As on Ga's site near the interface of Al2O3 on As-terminated In0.5Ga0.5As(001), 8.4 Å into the In0.5Ga0.5As from interface 2, the lower As-terminated (001) face of In0.5Ga0.5As against Al2O3, at a site bonded to 4 As | TASK (remark: one site in one model; shallow levels aren't counted) | stable charge with the Fermi level at the VBM of In0.5Ga0.5As: 2 e | stable charge with the Fermi level at the CBM of In0.5Ga0.5As: 0.00 e